Calculated properties

optB88-vdW predicts that a neutral Ta-site vacancy (VTa) (site 2 of 2) in Hf3Ta2S3Se7 (P3m1, no. 156) (45-atom cell) has a mean density of states in a window of roughly ±0.4 eV centred on EF of 0.257 states/eV per atom.
DFT-HSE06 gives CoPt2Ni3(11-20) surface (P3m1, no. 156) (7.9 Å film) a total magnetic moment per atom of 0.95 μB/atom.